DFT results

* fragmentation of adsorbed SiCl$_3$N(CH$_3$)$_2$ into N(CH$_3$)$_2$ and SiCl$_3$ adspecies on Si-terminated NbSi$_2$(10$\bar{1}$2): rev-vdW-DF2 stretched N-Si bond length in the TS geometry (bond breaking) 2.46 Å, modulus of the imaginary harmonic frequency of the transition structure on a rigid slab 129 cm⁻¹, Bader charge on the adsorbate in the transition state (net) -1.06 e, ZPE difference between transition state and initial state -0.06 eV
* hydroxylated ($\bar{1}$11) surface of monoclinic HfO$_2$ with 2.3 terminal OH/nm² and 2.3 bridging OH/nm², band of the O-H stretch of hydrogen-bonded OH bonded to two Hf (the lower in wavenumber of 2 such; one mode per cell) at the reacting site after the step O-H* + WF6 → O-WF5* + HF, 1.3 nm² cell: rev-vdW-DF2 (remark: such values missed their lab check in r2SCAN+rVV10; the product may have lower forms) harmonic vibrational wavenumber ν̃ 3183 cm⁻¹
* cubic zinc-blende AlN with 27.1% of the cations substituted by Sc, stress-free, one quasi-random Al35Sc13N48 cell: HSE06 on r2SCAN+rVV10 geometries (remark: not checked against measurements) ΔE relative to wurtzite 102.7 meV per formula unit
* pristine TiN(100), surface N atom (bonded to 5 Ti, and to W of the adsorbate; level with the adsorbate-free surface's top heavy atom) beside intact adsorbed WF6, coverage 0.86 per nm²: r2SCAN ΔSCF on r2SCAN+rVV10 geometries (remark: its lab check passed, but had no case like this) N 1s binding energy (referenced to the Fermi level, calibrated to one measured line) 397.49 eV, N 1s binding energy shift relative to the substrate peak 0.27 eV, N 1s BE shift from the substrate line (initial-state part only) 0.25 eV, final-state contribution to the N 1s core-level shift relative to the substrate peak 0.02 eV
* Mo(CO)6 adsorbate on hydroxylated hexagonal wurtzite ZnO(10-10) with surface densities of 3.0 nm⁻² terminal OH, 3.0 nm⁻² bridging OH and 3.0 nm⁻² H2O, undissociated, 0.75 molecules/nm²: ωB97M-V//r2SCAN+rVV10 (remark: not checked against measurements) adsorption energy (negative if bound) -0.57 eV
* bare Cu(111), reaction W(CO)6 → W(CO)5* + CO* (dissociative adsorption), 0.88 nm² cell: r2SCAN+rVV10 (remark: not checked against measurements) adsorption energy before reaction, E(adsorbed) − E(separated) -0.52 eV, reaction energy from separated reactants to product -1.82 eV
* layer-ordered Sc-substituted GaN (layered hexagonal, no buckling allowed, 50 cation% Sc in total, all in alternate basal planes), stress-free, Ga24Sc24N48 cell: r2SCAN+rVV10 mean Bader charge on Sc atoms 1.91 e, mean Bader charge on Ga atoms 1.61 e, mean Bader charge on N atoms -1.76 e
* surface decomposition of SiCl$_2$I* to SiCl$_2$* + I* on the Si termination of tetragonal-phase MoSi$_2$(112): rev-vdW-DF2 (remark: not checked against measurements) reaction energy with each species adsorbed separately -0.40 eV
* the gas-phase dissociative electron attachment e⁻ + Si(iBu)Cl2 → Si(iBu)Cl⁻ + Cl: ωB97M-V//ωB97X-D3(BJ) (remark: not checked against measurements) reaction threshold energy from thermochemistry at 0 K 2.47 eV
* BaTiO3 (P4mm), tetragonal perovskite structure, in tension along [001], other stresses relaxed: DFT (r2SCAN) (remark: in r2SCAN the structure is unstable, or nearly so, even before it's strained) strain energy at 1% tensile strain 0.3 meV/atom, strain energy at 2.5% tensile strain 1.9 meV/atom, strain energy at 5% tensile strain 6.3 meV/atom, strain energy at 7.5% tensile strain 12.4 meV/atom, strain energy at 8.1% tensile strain 14.0 meV/atom, strain energy at 8.8% tensile strain 15.8 meV/atom
* OH-covered Cu$_2$O(100) (5.6 bridging OH per nm²), a model for native Cu oxide, HfCl4 adsorbed on a full inhibitor layer of acetylacetone (enol) (bound by Hacac + OH* → C5H7O2* + H2O; 2.8 per nm²), 1.43 nm² cell, gas at 10 Pa: transition-state theory on HSE06-D3(BJ)//r2SCAN+rVV10 (remark: not checked against measurements; with estimated vibrations) log10 of the equilibrium fractional coverage by the intact molecule at 250 °C, ignoring reactions -9.2
* Tl at the Σ9 (221)[1-10] symmetric tilt grain boundary in fcc Au, most stable site, one solute atom per 0.77 nm²: DFT (r2SCAN) closest Tl-Au separation at the solute atom 2.75 Å, QTAIM charge of the Tl solute 0.56 e, Voronoi cell volume of the Tl solute 20.6 Å3
* non-crystalline silicon oxycarbide containing 9 atom % C but no H (simulation cell Si$_{42}$C$_{10}$O$_{64}$), reaction Si-O + H2O → Si-OH + H-O of one molecule with one Si-O bond, at one 1.68 Å bond picked for a low transition state and for a low product, with the attacked Si bonded to 3 O and 1 C, and the leaving O to 2 Si at an angle of 125° to the bond, with the molecule beside it, before it reacts: r2SCAN+rVV10 (remark: the glass is a bond-switching model) q$_{Bader}$(attacked Si) 3.14 e, Bader charge q(O) of the leaving atom -1.62 e, Bader charge on the O atom of the molecule -1.22 e, net atomic charge of the transferred H from Bader analysis 0.62 e
* Cu2Al3 (P-3m1), interstitial Cu, in an open site, not as a dumbbell, lowest such form found: RPBE + dilute-defect thermodynamics with r2SCAN vibrations (remark: not checked against measurements) lg c$_d$ at thermal equilibrium, 400 °C, stoichiometric material, c$_d$ per lattice site -2.3, log10 c$_{eq}$ (per lattice site) at 400 °C, Al-rich by 0.2 at.% -2.3, log10 c$_{eq}$ (per lattice site) at 400 °C, Cu-rich by 0.2 at.% -2.3
* surface reaction TiF4(ads) + AlCl3(ads) → AlCl3F(ads) + TiF3(ads) on Al-terminated Al3Ti(110): rev-vdW-DF2 (remark: this method missed its lab check) ΔE‡ from the separately adsorbed reactants 0.95 eV
* gaseous IrF3(OH)⁺, singlet, cation of: trifluoro(hydroxo)iridium: B2GP-PLYP-D3(BJ)//ωB97X-D3(BJ) (remark: a ground state's spin is unsure) singlet–triplet electronic energy gap (E$_T$ − E$_S$) 0.48 eV, E$_{el}$(S = 2) − E$_{el}$(S = 0) 0.70 eV
* zinc-blende AlAs (F-43m), C on Al's site, charge +1, no free-carrier scattering, 1e20 defects/cm³: r2SCAN + T-matrix and Boltzmann transport (remark: this method missed its lab check on dopants that give free carriers) average phonon-defect scattering rate at 0.5 THz due to the mass difference only 0.00062 ns⁻¹, average phonon-defect scattering rate at 1 THz due to the mass difference only 0.011 ns⁻¹, average phonon-defect scattering rate at 1.5 THz due to the mass difference only 0.062 ns⁻¹, average phonon-defect scattering rate at 2 THz due to the mass difference only 0.26 ns⁻¹, average phonon-defect scattering rate at 3 THz due to the mass difference only 2.6 ns⁻¹, average phonon-defect scattering rate at 4 THz due to the mass difference only 3.7 ns⁻¹
* HfO$_2$:Pb (6.25 cat%) in the monoclinic P21/c phase with compensating V_O on 3.12% of sites, stress-free, one quasi-random Hf30Pb2O62 cell: DFT (r2SCAN) one third of the trace of the static dielectric tensor at fixed strain 18.8, smallest eigenvalue of the static ε$_r$ tensor at zero strain change 16.2, intermediate principal static dielectric constant at constant strain 19.3, largest principal static relative permittivity ε^S 20.9
* BH$_2$OH* → BHOH* + H* on W(110): r2SCAN+rVV10//rev-vdW-DF2 (remark: the same calculation in rev-vdW-DF2 missed its lab check) intrinsic activation energy of the surface step, from the adsorbed reactant 0.33 eV, apparent activation energy relative to the gas-phase reactant -2.37 eV
* gas-phase reaction CHCCHCHCCH → CHCCHCHCC + H: ωB97M(2)//PBE0-D3(BJ) (remark: not checked against measurements) enthalpy of reaction at 298 K 542.9 kJ/mol
* amorphous 1:2:1 indium-gallium-zinc oxide, In atom (bonded to 5 O at 2.08 to 2.27 Å), defect-free, quenched sample 3: LAK on r2SCAN geometries (remark: such values missed their lab check, which had only other elements; a learned potential made the glass; the sign means little, as η is near 1) C_Q (e²qQ/h) of ¹¹⁵In -110 MHz
* Ti5 cluster on Ti(0001), unreacted with the surface: DFT-PBEsol (remark: the same calculation in r2SCAN+rVV10 missed its lab check; the program warned about an electronic state; the slab's magnetism may be an artefact; its magnetic state differs between methods) energy of the heaped or upright form less the flat-lying form 1.63 eV
* non-crystalline In-Zn oxide of metal composition In:Zn = 5:1, O atom (bonded to 3 In; 3.62 Å from the defect) at interstitial H (charge -1; as a hydroxyl; nearest metals Zn at 2.4 Å, Zn at 2.5 Å, In at 2.7 Å, In at 2.7 Å and In at 3.5 Å): DFT (r2SCAN) (remark: such values missed their lab check; a learned potential made the glass; it may ionize in a larger cell; metals trap two of the electrons, and in HSE06 such forms are almost never as stable as charge +1; includes a lasting rearrangement of the glass) ¹⁷O quadrupole coupling C_Q (eQV_zz/h) 4.84 MHz, η$_Q$ 0.80
* (111)-oriented polar orthorhombic Hf$_{0.5}$Zr$_{0.5}$O$_2$ (space group Pca2_1) between short-circuited (0001)-oriented ruthenium electrodes, 6 cation planes thick, ordered alloy, hcp Ru strained to fit the film, abrupt single-domain model, polarization counted from cubic fluorite, with 1/2 H added for each outermost cation at its top interface, polarized away from the top interface: LDA on r2SCAN+rVV10 geometries (remark: not checked against measurements) normal component of the electric field within the film (negative if directed against the polarisation) 1.0 MV/cm